DFT results

TaCuP2 in I-42d / DFT-r2SCAN / theoretical density 6.36 g/cm3 / decomposition energy ΔE_d (compound minus competing phases) 453 meV per atom / Fermi-level density of states 0.15 per eV per atom
β-SO3 in #14 / DFT-HSE06 / calculated minimum vertical gap between the valence and conduction bands 7.18 eV
Ca2V3O8 in #12 / r2SCAN+U / enthalpy of formation -2.84 eV atom⁻¹
Sc2PdSi3 in #69 / DFT-r2SCAN / mean screening shift of the Pd 3d5/2 core level 0.81 eV
BaCa2SbN in P63/mmc, (10-10) surface / DFT-r2SCAN / IP 2.72 eV
Tl2MgNiAl14F48 in #160 / DFT-r2SCAN / bulk modulus 76 GPa
sulvanite-type Cu3VTe4 / DFT-HSE06 / calculated bandgap 1.10 eV
NbMo4Ge10 in #139, spin-orbit: if heavy / DFT-r2SCAN / phonon-limited resistivity along the most conductive direction at 300 K 22.35 uOhm cm / electrical resistivity anisotropy ratio (max/min) 2.73 / Ziman resistivity ρ_e-ph at T = 77 K (r²SCAN plus SOC correction, if any) 3.46 uOhm cm / d ln ρ_e-ph/dT at T = 300 K (r2SCAN, SOC-corrected where applicable) 0.376 % per K / electron transport relaxation time τ_tr at 300 K (Drude model, r2SCAN, incl. any SOC correction) 23.9 fs / r2SCAN plasma energy including any spin-orbit correction 2.69 eV
MnAlSi in #107 / r2SCAN+rVV10 / enthalpy of formation -0.32 eV atom⁻¹
CuReO4(112) surface in #63 / r2SCAN+U / E_surf 0.19 J m⁻²
GaAl3O6 in #2 / DFT-r2SCAN / G 104 GPa / Young's modulus of elasticity 266 GPa
Ag2Bi2WO7 in Cc, (11-1) surface / r2SCAN+rVV10 / E_surf 0.84 J m⁻²
HfTi3Ir4SnSb3 in P-43m / DFT-r2SCAN / theoretical density 11.04 g/cm3 / decomposition energy ΔE_d (compound minus competing phases) 27 meV per atom / E_coh per atom 5.87 eV atom⁻¹ / Fermi-level density of states 0.71 per eV per atom
Zn2SiAs2Se in #119 / DFT-r2SCAN / G 40 GPa / Young's modulus of elasticity 102 GPa
Ca7YPd8 in #25 / DFT-r2SCAN / atomic volume 23.0 Å³/atom
NbMo2Ga in #216, no spin / DFT-r2SCAN / atomic volume 15.9 Å³/atom